DFT results

W adatom on Ru(10$\bar{1}$0) by transition-state theory on RPBE with PBEsol's prefactor (remark: the same calculation in r2SCAN+rVV10 missed its lab check on barriers; the program warned about an electronic state; the slab's magnetism may be an artefact) -> rate constant k$_{hop}$(25 °C) per path, easiest direction 67000 s⁻¹, rate constant k$_{hop}$(100 °C) per path, easiest direction 2.3e+06 s⁻¹, rate constant k$_{hop}$(250 °C) per path, easiest direction 1.3e+08 s⁻¹, rate constant k$_{hop}$(400 °C) per path, easiest direction 1.2e+09 s⁻¹
dried amorphous SiO2, with strained, exposed Si and 1.4 free OH per nm², Xe atom (in FXe; bonded to F, and to O of the surface) of reacted XeF2 (split into FXe (on O) and F (on Si)), coverage 0.69 per nm² by r²SCAN+rVV10 (remark: one small patch, and a learned potential made the glass; the surface is metastable, as it has a lower form; other products may be lower) -> Xe–F bond length 2.05 angstrom, r(Xe_ads–O_surf) 2.03 angstrom, height h above the top non-H atom of the adsorbate-free slab 0.4 angstrom